First-principles data

## CaIn₂GeO₆ in R3, ordered, space group R3, 60% unlike pairs
r2SCAN-L results
remark: doubtful: it includes the strain energy of another functional's geometry
energy relative to the R-3 order with 40% unlike pairs: 33.88 meV/atom